Formula, System, Functional, Remark, Result
an extra Rh atom in amorphous ZrB2, "relaxed from the largest voids, mean over sites", PBEsol on r²SCAN geometries, the same calculation in r2SCAN missed its lab check; a learned potential made the glass; other atoms move most in some hops; single hops understate the barrier to diffusion, "energy barrier of the most facile single hop 2.23 eV; dissolution energy at the saddle point of the lowest-barrier hop, relative to bulk Rh 1.40 eV"
gas-phase dissociation HMe-amd → CH3NHC(CH3)NCH2 + H, "parent molecule: N,N'-dimethylacetamidine", B2GP-PLYP-D3(BJ)//ωB97X-D3(BJ), not checked against measurements, bond dissociation energy D_0 3.63 eV
methylated a-SiO2 (SiOCH model) with 2.8 Si-CH3 and 1.4 OH per nm², "reaction GeH4 → GeH3* + H* (with the H going to the surface's O, opening one of the surface's Si-O bonds), cell footprint 1.45 nm², gas pressure set to 10 Pa", transition-state theory on r²SCAN+rVV10, this method missed its lab check on sticking probabilities; a lower path may exist; one patch of a glass that a learned potential made; the slab may have a lower form; with estimated vibrations, "log10 of the frequency factor for reaction of the adsorbed molecule in s⁻¹ at 250 °C 11.4; common logarithm of the forward reaction rate coefficient (per second, from the adsorbed state) at 250 °C -16.0"
interstitial O in amorphous InGaZnO4, "at a site where it rests at charge 0 as a peroxide ion, with O bonded to Zn at 1.94 Å, In at 2.19 Å, and O bonded to In at 2.16 Å, In at 2.20 Å, In at 2.30 Å, Fermi level at the conduction band minimum, against ½O2", HISS, "a learned potential made the glass; not checked against measurements, and a related check on crystals missed; a single hole may be bound too weakly; one site in one model", "E_form, charge state -1 -0.17 eV"